Calculated properties

crystal	case	functional	remark	result
amorphous indium zinc oxide with an atomic In:Zn ratio of 1:3	O atom (bonded to 3 Zn at 1.89 to 1.93 Å), defect-free, quenched sample 3	HSE06 on r²SCAN geometries	such values missed their lab check; a learned potential made the glass	nuclear quadrupole coupling constant C_Q of ¹⁷O 3.92 MHz
amorphous multicomponent oxide with In, Ga and Zn cations in a mole ratio of 3:1:1	O atom (bonded to 1 In, 1 Ga and 2 Zn; 3.28 Å from the defect) at an O vacancy (charge 0; the missing O was bonded to 3 In; nearest metals In at 1.7 Å, In at 2.0 Å, In at 2.6 Å, Zn at 3.3 Å and In at 3.6 Å)	LAK on r²SCAN geometries	such values missed their lab check; a learned potential made the glass	nuclear quadrupole coupling constant C_Q of ¹⁷O -2.87 MHz
amorphous indium gallium oxide with an atomic In:Ga ratio of 3:1	O atom (bonded to 3 In and 1 Ga at 1.86 to 2.53 Å), defect-free, quenched sample 4	HSE06 on r²SCAN geometries	such values missed their lab check; a learned potential made the glass	nuclear quadrupole coupling constant C_Q of ¹⁷O 2.00 MHz
amorphous multicomponent oxide with In, Ga and Zn cations in a mole ratio of 1:1:2	O atom (bonded to 1 In and 3 Zn; 2.85 Å from the defect) at an O vacancy holding one H (charge +1; as H on metal; the missing O was bonded to 2 Ga and 1 Zn; nearest metals Ga at 1.7 Å, Ga at 1.9 Å, Zn at 2.0 Å, In at 3.2 Å and Zn at 3.4 Å)	DFT-r2SCAN	such values missed their lab check; a learned potential made the glass; the sign means little, as η is near 1	nuclear quadrupole coupling constant C_Q of ¹⁷O -1.84 MHz; η (EFG) 0.90
amorphous multicomponent oxide with In, Ga and Zn cations in a mole ratio of 4:1:1	O atom (bonded to 3 In and 1 Zn; 3.12 Å from the defect) at an O vacancy (charge 0; the missing O was bonded to 4 In; nearest metals In at 1.6 Å, In at 2.0 Å, In at 2.2 Å, In at 2.6 Å and Ga at 3.7 Å)	HSE06 on r²SCAN geometries	such values missed their lab check; a learned potential made the glass; it may ionize in a larger cell	nuclear quadrupole coupling constant C_Q of ¹⁷O 2.49 MHz
InGaZnO4 (amorphous)	O atom (bonded to 1 In, 2 Ga and 1 Zn; 2.90 Å from the defect) at an O vacancy holding two H (charge +2; as one H on metal and a hydroxyl; the missing O was bonded to 2 In, 1 Ga and 1 Zn; nearest metals In at 2.0 Å, Zn at 2.1 Å, Ga at 2.3 Å, In at 2.8 Å and Zn at 3.2 Å)	HSE06 on r²SCAN geometries	such values missed their lab check; a learned potential made the glass	nuclear quadrupole coupling constant C_Q of ¹⁷O -2.73 MHz
amorphous multicomponent oxide with In, Ga and Zn cations in a mole ratio of 1:3:6	O atom (bonded to 2 In, 1 Ga and 1 Zn; 2.68 Å from the defect) at an O vacancy (charge +2; the missing O was bonded to 2 In, 1 Ga and 1 Zn; nearest metals In at 2.0 Å, Zn at 2.2 Å, Ga at 2.3 Å, In at 2.7 Å and Zn at 3.3 Å)	LAK on r²SCAN geometries	such values missed their lab check; a learned potential made the glass; includes a lasting rearrangement of the glass	nuclear quadrupole coupling constant C_Q of ¹⁷O -2.86 MHz
Ga2O3 (amorphous)	O atom (neighbours Ga at 1.89 Å (which has 5 O), Ga at 1.89 Å (3 O), Ga at 1.92 Å (6 O); 2.79 Å from the defect) at interstitial H (charge -1; as H on metal; nearest metals Ga at 1.6 Å, Ga at 2.4 Å, Ga at 2.6 Å, Ga at 2.9 Å and Ga at 2.9 Å)	HSE06 on r²SCAN geometries	such values missed their lab check; a learned potential made the glass; the structure isn't a minimum in HSE06; usually not the lowest form at this charge	nuclear quadrupole coupling constant C_Q of ¹⁷O 5.72 MHz; η (EFG) 0.49